DFT results

| Crystal | Space group | System | Functional | Remark | Result |
|---|---|---|---|---|---|
| β-Si3N4(0001) with 6.0 OH and 6.0 NH per nm² | - | reaction O-[C4H12NSi]* + HfCl4 → O-HfCl3* + [C4H12NSi]Cl at a full inhibitor layer of bis(dimethylamino)dimethylsilane (bound by SiMe2(NMe2)2 + H* → SiC4H12N* + C2H7N; 2.0 per nm²), 1.50 nm² cell, gas at 10 Pa | transition-state theory on rev-vdW-DF2//r2SCAN+rVV10 | not checked against measurements; the slab has a lower form; with estimated vibrations | log10 of the net rate per site in s⁻¹ at 150 °C, ignoring competing reactions -22.0; log10 of the net rate per site in s⁻¹ at 250 °C, ignoring competing reactions -18.0; log10 of the net rate per site in s⁻¹ at 350 °C, ignoring competing reactions -15.3 |
| Sr7Au3 | P63mc | r2SCAN structure | LAK + Boltzmann transport with a constant mean free path | the same calculation in r2SCAN missed its lab check | 295 K ordinary Hall coeff. (low field, B along a, − for electrons, + for holes) -1.84 ×10⁻¹⁰ m³/C; 295 K low-field ordinary Hall coefficient (B along c, electrons negative, holes positive) 10.5 ×10⁻¹⁰ m³/C; ordinary ⟨R_H⟩ (295 K, B → 0, orientation average) 2.29 ×10⁻¹⁰ m³/C |
| a free-standing (100) film of 6 cation layers cut from polar orthorhombic (Pca21) HfO2 | - | polar axis c, with 2 × (O added as a peroxide) on each face per 25 Å² cell | r2SCAN+rVV10 | not checked against measurements | average net cation charge from Bader analysis in cation layer 1 from the surface, mean of both surfaces 2.59 e; average net cation charge from Bader analysis in cation layer 2 from the surface, mean of both surfaces 2.66 e; average net cation charge from Bader analysis in cation layer 3 from the surface, mean of both surfaces 2.66 e |
| hydrogen replacing one silicon atom in the topmost atomic plane of the cobalt/silicon-terminated (100) surface of CoSi | - | H sits at the side of the vacancy, whose formation is included | rev-vdW-DF2 | this method missed its lab check on pure metals; run without spin, though it may be magnetic | segregation energy relative to the equivalent site 4.4 Å below the surface (negative if this site is favored) -0.38 eV |
| diamond (C) | - | Sc(C), in its lowest form at each charge | DD-r2SCAN | the spin is unsure | lowest principal value of the elastic dipole tensor for q = +1, E_F = E_VBM (positive = expansive) 26.4 eV; P_2 (principal elastic dipole components ordered P_1 ≤ P_2 ≤ P_3, positive = expansive), q = +1, E_F = E_VBM 35.6 eV; P_max(q = +1, E_F = E_VBM), largest eigenvalue of the elastic dipole tensor (positive = expansion) 51.7 eV |
| ScRuSi | Pnma | r2SCAN structure, axes b < a < c | r2SCAN + SOC + Boltzmann transport with a constant relaxation time | the same calculation in r2SCAN missed its lab check on Hall coefficients for a constant mean free path; so anisotropic that a polycrystal's value can lie far from the mean | 295 K ordinary Hall coeff. (low field, B along a, − for electrons, + for holes) 1.45 ×10⁻¹⁰ m³/C; ordinary Hall effect (OHE) coefficient in a weak b-axis magnetic field at 295 K (negative for electrons) 2.47 ×10⁻¹⁰ m³/C; 295 K low-field ordinary Hall coefficient (B along c, electrons negative, holes positive) 4.19 ×10⁻¹⁰ m³/C; ordinary ⟨R_H⟩ (295 K, B → 0, orientation average) 2.70 ×10⁻¹⁰ m³/C |
| ThCr2Si2-type BaRh2As2 | I4/mmm | r2SCAN structure | r2SCAN + SOC | - | ρ₀λ product along a (constant mean free path approximation) 13.7 ×10⁻¹⁶ Ω m²; ρλ along the c axis at constant λ 17.6 ×10⁻¹⁶ Ω m²; ρλ product (constant mean free path, from the direction-averaged conductivity) 14.8 ×10⁻¹⁶ Ω m² |
| Sc(Me-amd)Cp2 adsorbed on Al/Sc-terminated Al3Sc(111) | - | Me-amd: N,N'-dimethylacetamidinate | optB88-vdW//rev-vdW-DF2 | the same calculation in rev-vdW-DF2 missed its lab check on binding energies | adsorption free energy in the harmonic approximation at 200 °C and 10 Pa 0.22 eV; adsorption free energy in the harmonic approximation at 300 °C and 10 Pa 0.53 eV; adsorption free energy in the harmonic approximation at 400 °C and 10 Pa 0.83 eV |
| protonolysis reaction WF6(g) + HI(g) → WF5I(g) + HF(g) | - | - | transition-state theory with Eckart tunneling on ωB97M-V//ωB97X-D3(BJ) | this method missed its lab check on rates; part of the path wasn't followed, so the barrier may be higher | log10 P_rxn (per collision, T = 100 °C, high-pressure limit) -21.4; log10 P_rxn (per collision, T = 200 °C, high-pressure limit) -17.6; log10 P_rxn (per collision, T = 300 °C, high-pressure limit) -15.1; log10 P_rxn (per collision, T = 400 °C, high-pressure limit) -13.3 |
| the reaction CH3C(O)2CHC(CH2)O* → CH3C(O)2CC(CH2)O* + H* on Mo(111) | - | - | harmonic transition-state theory on RPBE//rev-vdW-DF2 | - | decadic logarithm of the forward rate coefficient in s⁻¹ at 200 °C 4.7; decadic logarithm of the forward rate coefficient in s⁻¹ at 300 °C 6.2; decadic logarithm of the forward rate coefficient in s⁻¹ at 400 °C 7.3; log10 of the reverse rate coefficient in s⁻¹ per surface site at 300 °C, for unit coverages of the reacting species 5.3 |
| the gas-phase ion-pair formation e⁻ + WHF3 → WF3⁺ + H⁻ + e⁻ | - | - | PBE0-D3(BJ)//ωB97X-D3(BJ) | not checked against measurements; a ground state's spin is unsure | E_th (thermochemical, 0 K) 10.68 eV |
| AlH* on Al/Rh-terminated RhAl(110) | - | - | RPBE//rev-vdW-DF2 | the same calculation in rev-vdW-DF2 missed its lab check | formation energy from bulk Al and gaseous H2 -0.85 eV |
| wurtzite AlN containing 33.3 at.% lutetium relative to total cations | - | (0001) film at 0% biaxial strain, one quasi-random Al32Lu16N48 cell | r2SCAN+rVV10 | not checked against measurements | a lattice parameter 3.311 angstrom; unit-cell dimension along the c axis 5.110 angstrom |
| gas-phase dissociation Ir(MeCp)(C2H4)2 → Ir(MeCp)(C2H4) + C2H4 | - | - | B2GP-PLYP-D3(BJ)//ωB97X-D3(BJ) | not checked against measurements | bond strength (BDE, 0 K) 2.21 eV |
| Ru | P63/mmc | atomic nitrogen adsorbed on the (0001) surface, unreconstructed, with the A step (close-packed, with a square microfacet), on the vicinal (01-19) surface with terraces 10.5 Å wide on average, between A and B steps in turn, one N per 8.1 Å of step | RPBE on rescaled PBEsol geometries | not checked against measurements; the binding is too near zero to tell its sign | step binding energy (most stable step site vs. most stable terrace site, positive if the step is favored) 0.05 eV; change in step line energy upon N segregation from the terrace to the step edge -6 meV/Å; log₁₀(θ_step/θ_terrace) for the most favorable step and terrace sites in the dilute Boltzmann limit at 25 °C 0.8; log₁₀(θ_step/θ_terrace) for the most favorable step and terrace sites in the dilute Boltzmann limit at 200 °C 0.5; log₁₀(θ_step/θ_terrace) for the most favorable step and terrace sites in the dilute Boltzmann limit at 400 °C 0.3 |
| amorphous InGaZnO4 with a low mass density of 4.75 g cm⁻³ | - | O atom (neighbours Ga at 1.81 Å (which has 4 O), Ga at 1.89 Å (4 O), Zn at 2.04 Å (4 O)), defect-free, quenched sample 4, 1 eV broadening, energy scale calibrated to ZnO's measured peak | r2SCAN with a full core hole | not checked against measurements; a learned potential made the glass | σ_peak of the O K-edge absorption (single peak) 1.36 Mb |
| Sn-doped t-HfO2 (P42/nmc, 37.5% Sn on cation sites) | - | stress-free, one quasi-random Hf20Sn12O64 cell | r2SCAN+rVV10 | the tetragonal cell is distorted, and is tetragonal only on average | crystal density 9.243 g/cm³; ω_eff of the polar phonons 217 cm^-1 |
| Ti(C6H6)2(g) + 2 SiH3N(CH3)2(g) → TiSi2(s) + 2 C6H6(g) + 2 CH3NCH2(g) + 4 H2(g) | - | - | ωB97M(2) with measured sublimation enthalpies and rev-vdW-DF2's formation energy of the solid | the same calculation in ωB97M-V missed its lab check | ΔH_298K for the reaction 0.75 eV |
| C15 NaAu2 | - | r2SCAN structure | LAK | - | average Fermi velocity 10.7 ×10⁵ m/s |
| gas-phase dissociation GeMe3(OSiH3) → GeMe3 + SiH3O | - | - | B2GP-PLYP-D3(BJ)//ωB97X-D3(BJ) | not checked against measurements | bond strength (BDE, 0 K) 4.92 eV |
| adatom of H on the S face on free-standing monolayer MoSSe (Janus 2H) | - | - | HSE06 | not checked against measurements | binding energy of the free neutral atom to the sheet (positive if bound) 0.75 eV |
| amorphous In-Ga-Zn-O (In:Ga:Zn = 3:1:1) | - | O atom (neighbours In at 2.07 Å (which has 5 O), In at 2.11 Å (5 O), In at 2.12 Å (5 O)), defect-free, quenched sample 2 | HSE06 ΔSCF on r2SCAN geometries | not checked against measurements; a learned potential made the glass | core-electron binding energy shift ΔCEBE of O 1s from the O mean in the defect-free film -0.44 eV |
| bare TiN(100) vs. a-SiO2, σ(OH) = 4.1 nm⁻² | - | initial uptake of tricarbonyl(trimethylenemethane)ruthenium after the inhibitor aniline (100 Pa; a full layer wherever it stays), precursor at 10 Pa | transition-state theory on rev-vdW-DF2//r2SCAN+rVV10 (no better than guessing on published processes) | this method missed its lab check on sticking probabilities; first steps on ideal surfaces, not a film's selectivity; one patch of a glass that a learned potential made; the reference surface relaxed to a lower form; the slab has a lower form; this approach missed its lab check on selectivity; uptake on TiN(100) is rough | orders of magnitude in uptake-rate ratio, TiN(100) over SiO2, at 150 °C -53.3 |
| (Mg, Nb)-codoped w-GaN with Mg on 8.33% and Nb on 4.17% of cation sites | - | stress-free, one quasi-random Ga42Mg4Nb2N48 cell | r2SCAN | not checked against measurements | ε_⊥^S (static, E ⊥ c) 10.05; static relative permittivity ε_r along c at constant strain 11.29 |
| model native oxide of Cu: Cu2O(100), bridging OH coverage 5.6 per nm² | - | reaction AlMe3 → C3H8Al* + H* (by C-H scission; AlMe3 = trimethylaluminium), 1.43 nm² cell | r2SCAN+rVV10 | - | transition-state Bader charge of the reacting Cu atom 0.46 e; transition-state Bader charge of the reacting O atom -1.18 e; transition-state Bader charge of the reacting C atom -1.03 e; transition-state Bader charge of the reacting H atom 0.51 e |
| amorphous SiO2 surface bearing 4.1 OH groups per nm² | - | reaction O-H* + AlMe3 → O-AlMe2* + CH4 (AlMe3 = trimethylaluminium), 1.45 nm² cell, gas at 10 Pa | transition-state theory on r2SCAN+rVV10 | not checked against measurements; one patch of a glass that a learned potential made; the slab has a lower form | −k_B d ln k_des/d(1/T) of the gaseous product at 250 °C 0.10 eV; log10 of the prefactor of desorption of the gaseous product in s⁻¹ at 250 °C 12.9; log10 of the desorption rate constant of the gaseous product in s⁻¹ at 250 °C 12.0 |
| m-phase ZrO2 (P21/c) containing scandium at 9.38% and vanadium at 9.38% of all cations | - | stress-free, one quasi-random Zr26Sc3V3O64 cell | PBEsol | not checked against measurements | pseudocubic short-axis length 5.095 angstrom; intermediate pseudo-cubic cell parameter 5.147 angstrom; pseudocubic long-axis length 5.321 angstrom |
| Ta | Im-3m | - | PBEsol + non-self-consistent spin-orbit coupling on rescaled r2SCAN geometries | not checked against measurements | bulk ballistic conductance per unit area along [1-1-1] at 300 K 1.81 ×10¹⁵ S/m² |
| diamond cubic Si | Fd-3m | interstitial Os, charge 0, spin 1, about Td symmetry, nucleus: Si with 4 Si at 2.35 to 2.36 Å, 5.95 Å from the atom with the most spin, mean of 12 alike | DD-PBE0 on HSE06 geometries | the isotropic part lacks core polarization | isotropic part of the ²⁹Si hyperfine tensor -4.20 MHz; A_dip(²⁹Si) (A∥ = A_iso + 2A_dip) -0.38 MHz |
| aqueous [Zn(C3H3O4)(H2O)5]⁺ ion | - | octahedral, singlet, ligand bound by 1 carboxyl O, protonated at carboxyl O; ligand, in any protonation state: malonate | B3LYP-D4/C-PCM with no outer waters | - | O-H bond distance (most positive H) 0.971 angstrom; zero-point energy 496.8 kJ mol⁻¹; co-ordination number of the zinc centre 6 |
| gas-phase reaction Si(CH3)3(OCH3) + SiH(OSiH3)3 → SiH(CH3)3 + Si(OCH3)(OSiH3)3 | - | second reactant: a molecular model of a hydride; surface modeled: silica | transition-state theory with Eckart tunneling on PBE0-D3(BJ)//ωB97X-D3(BJ) | not checked against measurements | log₁₀ of the rate coefficient in cm³ molecule⁻¹ s⁻¹ at 100 °C in the high-pressure limit -30.9; log₁₀ of the rate coefficient in cm³ molecule⁻¹ s⁻¹ at 200 °C in the high-pressure limit -27.9; log₁₀ of the rate coefficient in cm³ molecule⁻¹ s⁻¹ at 300 °C in the high-pressure limit -25.9; log₁₀ of the rate coefficient in cm³ molecule⁻¹ s⁻¹ at 400 °C in the high-pressure limit -24.5 |
| ordered Hf0.5Zr0.5O2 | Pc | Al(Zr), polar orthorhombic phase, Hf and Zr in alternate (001) planes, charge +1, spin 1, about C1 symmetry, nucleus: Al with 6 O at 1.90 to 2.03 Å, part of the defect, 1.95 Å from the atom with the most spin | r2SCAN on HSE06 geometries | a lower, rearranged state exists; the isotropic part lacks core polarization | ²⁷Al Fermi contact coupling A_iso -19.6 MHz; ²⁷Al dipolar hyperfine coupling b (A_∥ = a_iso + 2b) -0.31 MHz |